Computed values

- low-density a-InGaZnO4 (ρ = 5.53 g/cm³), H atom (neighbours Zn at 1.75 Å (which has 2 O), Zn at 1.77 Å (3 O); nearest O at 2.61 and 2.91 Å) at an O vacancy holding two H (charge +1; as two H on metals; the missing O was bonded to 1 Ga and 2 Zn; nearest metals Zn at 1.8 Å, Ga at 2.2 Å, Zn at 2.5 Å, Zn at 3.3 Å and Ga at 3.7 Å): HSE06 on r2SCAN geometries (remark: a learned potential made the glass; the structure isn't a minimum in HSE06; this form is never the stable one in HSE06) Ns↑ − Ns↓ in the atom's PAW sphere 0.154 electrons